formula & symmetry & theory & result \\
\hline
LaAgSi₂ & Cmcm & r²SCAN & electrons per atom (filled shells, Si 3p) 2.9; band centre from the Fermi level (filled shells, Si 3p) -3.47 eV \\
Mg₂NiPd₉ & P4/mmm & r²SCAN & mean Bader charge (Mg) 1.62 e; mean Bader charge (Ni) 0.38 e; mean Bader charge (Pd) -0.40 e \\
PbCeWO₆ & P3̄1c & HSE06 & theoretical band gap 2.6 eV \\
C₅H₅O₄Cl & P1̄ & r2SCAN+rVV10 shifted to the HSE06 gap & refractive index at long wavelengths 1.67; electronic permittivity 2.80; refractive index at 589 nm 1.71; birefringence at long wavelengths 0.254; birefringence at 589 nm 0.297; Abbe number 27 \\
TiIrSn & F4̄3m & r²SCAN & permittivity at 633 nm (ε1) 21; permittivity at 633 nm (ε2) 31 \\
C₈H₁₀MnN₄O₆ & P2₁/c & r2SCAN+rVV10 shifted to the HSE06 gap & refractive index at 589 nm (at 48° from c) 1.49; refractive index at 589 nm (along b) 1.80; refractive index at 589 nm (at 40° from a) 1.82 \\
Hf₃Rh₂Al₃ & P6̄2m & r²SCAN & width of hyperbolic range 0.00 eV; mean interband ε2 from 800 to 2500 nm 43 \\
Ba₅Bi₂OS & P4/mmm & r2SCAN+rVV10 & field gradient Vzz (Bi) 0.182 ×10²¹ V/m²; field gradient's asymmetry (Bi) 0.00; quadrupole coupling size (Bi) 1.86 MHz; highest NQR line (Bi) 0.310 MHz; field gradient Vzz (O) 5.55 ×10²¹ V/m²; field gradient's asymmetry (O) 0.00 \\
Cs₂HgSBr₆ & I4/mmm & r2SCAN+rVV10 & volume 34 Å³ per atom \\
C₁₃H₁₄N₂ & P1̄ & r2SCAN+rVV10 & theoretical least direct gap 3.13 eV \\
Bi₂MgTe₄ & R3̄m & r2SCAN+rVV10 & distance to the next valence band 0.52 eV \\
Pt7InP2 & I4/mmm & r²SCAN & colour CIELAB (L*) 80; colour CIELAB (a*) -1; colour CIELAB (b*) 3; colour CIELAB (C*) 4 \\
Zr₅Co & Cm & r²SCAN & nearest neighbours (Zr–Co) 2.61 Å; nearest neighbours (Zr–Zr) 3.05 Å \\
Rh₃Al₅ & Cmmm & r²SCAN & reflectance (450 nm) 45 %; reflectance (550 nm) 45 %; reflectance (633 nm) 46 %; reflectance (650 nm) 46 % \\
Ra₂CaAmO₆ & P2₁/c & r²SCAN & sizes of spin moments (with spin-orbit coupling, Am) 2.92 μB \\
CsAsOF4 & P21/c & r²SCAN & mean electron effective mass 0.88 electron masses \\
NaCaY(SO₄)₃ & R3c & r²SCAN & theoretical band gap 6.2 eV \\
WNiRh₂ & I4/mmm & r²SCAN & mean Bader charge (W) 1.04 e; mean Bader charge (Ni) -0.06 e; mean Bader charge (Rh) -0.49 e \\
Ba₃Cr₂O₇ & P1̄ & r2SCAN+U & shear modulus 54.2 GPa; Young's modulus 137 GPa; Poisson ratio 0.27; density 6.30 g/cm³; hydrostatic bulk modulus 95.9 GPa; universal anisotropy index 0.62 \\
Ba₂AuP & R3m & r2SCAN+rVV10 shifted to the HSE06 gap & refractive index at 589 nm (across c) 3.26; refractive index at 589 nm (along c) 4.48 \\
BaIrPdIn₂ & P4/nmm & r²SCAN & states at the Fermi level per eV per atom of its element (Ba 5d) 0.44; states at the Fermi level per eV per atom of its element (Ir 5d) 0.61; states at the Fermi level per eV per atom of its element (Pd 4d) 0.21; states at the Fermi level per eV per atom of its element (In 5s) 0.085; states at the Fermi level per eV per atom of its element (In 5p) 0.59 \\
ZrAuAl & P-62m & r²SCAN & mean Bader charge (Zr) 1.67 e; mean Bader charge (Au) -3.11 e; mean Bader charge (Al) 1.44 e \\
Ni₂CrO₂(BO₃) & Pbam & r2SCAN+U & quadrupole coupling size (B) 2.63 MHz; highest NQR line (B) 1.31 MHz \\
YCuZn6 & R-3m & r²SCAN & formation energy -0.2 eV per atom \\